Calculated properties

r2SCAN shifted to the HSE06 gap gives Cs(HF)(H2PO4) [Pbca, no. 61] a long-wavelength refractive index of 1.49, a high-frequency dielectric constant ε_∞ of 2.22, an index of refraction n for 589 nm light of 1.50, a birefringence in the long-wavelength limit of 0.013, a Δn(589 nm) of 0.013 and an Abbe's number of 86.
r2SCAN+U+rVV10 shifted to the HSE06 gap gives BiMnBr5 [C2/c, no. 15] a long-wavelength refractive index of 2.16, a high-frequency dielectric constant ε_∞ of 4.68, an index of refraction n for 589 nm light of 2.36, a birefringence in the long-wavelength limit of 0.148, a Δn(589 nm) of 0.312 and a direct absorption edge (α = 1 μm⁻¹) of 2.63 eV.